First-principles data

* Nb5Ge3C [P6_3/mcm], (10-11) face: r2SCAN surface energy γ 2.13 J/m^2
* Li2Ti3O7 [P21/m]: r2SCAN+rVV10 mass density 3.48 g/cm3, energy relative to competing phases 30 meV/atom, cohesion energy 6.28 eV atom⁻¹
* La3CuO6 [P2/m]: Boltzmann equation in r2SCAN+U off-diagonal share of the phonon thermal conductivity at room temperature in an r2SCAN+U BTE calculation 5.00 %, lattice thermal conductivity anisotropy κ_max/κ_min at room temperature (r2SCAN+U, BTE) 1.22, lattice thermal conductivity along the least conductive direction at room temperature (BTE, r2SCAN+U) 5.28 W/(m K), mean relative phonon linewidth at room temperature (BTE, r2SCAN+U) 2.20 %, directionally averaged κL at room temperature (BTE, r2SCAN+U) 5.99 W/(m K)
* Ca2Bi [I4/mmm], (001) surface: r2SCAN+rVV10 surface energy γ 0.58 J/m^2